Within LDA, BN (F-43m, no. 216) ([110]–[001] shear strain: +1.5%) is found to have a strain energy Es of 1.916 meV atom⁻¹ and a shear stress τ of 7.118 GPa.

Within r2SCAN, tetragonal scheelite BiVO4 (-1% [001] uniaxial strain) is found to have a strain energy Es of 0.505 meV atom⁻¹ and a uniaxial tensile stress (negative in compression) of -1.278 GPa.